Simulation summary

amorphous oxide with a metal composition of In:Ga:Zn = 1:4:1, O atom (bonded to 1 In, 1 Ga and 1 Zn at 1.80 to 2.16 Å), pristine structure from quench run 6; r²SCAN (remark: such values missed their lab check; a learned potential made the glass); ¹⁷O quadrupolar coupling constant C_Q 4.54 MHz; quadrupole asymmetry parameter η 0.73
complex of one nitrogen vacancy and 2 hydrogen atoms near the interface of Si$_{3}$N$_{4}$ on the polar surfaces of Al$_{0.25}$Ga$_{0.75}$N, 1.2 Å deep in a-Si$_{3}$N$_{4}$ beyond interface no. 1 (metal-polar Al$_{0.25}$Ga$_{0.75}$N(0001)); HSE (remark: one site in one model; not checked against measurements); energy of reaction for passivation, with the atomic chemical potential fixed by H$_{2}$ molecules and E$_{F}$ at the centre of the Al$_{0.25}$Ga$_{0.75}$N band gap (negative if energy is released) -0.85 eV